{"formula": "OZr3", "sg": "P6322", "xc": "DFT (r2SCAN)", "density of states within about 0.4 eV of the Fermi level [states/eV per atom]": 0.630}